[RPBE//r2SCAN+rVV10] Cl-covered Ge(001)-2×1, reaction GeH4(g) + Cl* → GeH3* + HCl(g) (exchange with a surface group; the two bonds swap partners) at a surface Ge atom, 2.56 nm² surface cell (remark: not checked against measurements): adsorption energy prior to reaction, negative for binding = 0.20 eV, reaction energy ΔE, separated reactants → separated products = 0.14 eV, reaction energy to the adsorbed product state, referenced to the separated reactants, before desorption = 0.79 eV, desorption energy of the gaseous product = -0.64 eV